With r²SCAN + SOC, we obtain for BaGe₂As₂ (space group P4₂mc, tetragonal) (remark: The undoped crystal's own electrons and holes change the coefficient by 10 μV/K or more up to 10¹⁸ per cm³ at 600 K and up to 10¹⁹ at 900 K, and the second set's often at heavier doping and lower temperature too. Those values hang on the gap, and on giving electrons and holes the same relaxation time. r2SCAN usually makes a gap too narrow. HSE06 gives these bands a gap of 0.69 eV) a thermoelectric power of the undoped crystal parallel to the a axis at 300 K of -111 μV/K, a thermoelectric power of the undoped crystal parallel to the a axis at 600 K of -89 μV/K, a thermoelectric power of the undoped crystal parallel to the a axis at 900 K of -74 μV/K, a Seebeck coefficient along c at zero doping and T = 300 K of 154 μV/K, a Seebeck coefficient along c at zero doping and T = 600 K of 117 μV/K and a Seebeck coefficient along c at zero doping and T = 900 K of 112 μV/K.
With r2SCAN, we obtain for Ga₂O₃ (gallia) (space group P6₃/mmc, hexagonal) a Ga phonon band center of 230 1/cm and an O phonon band center of 478 1/cm.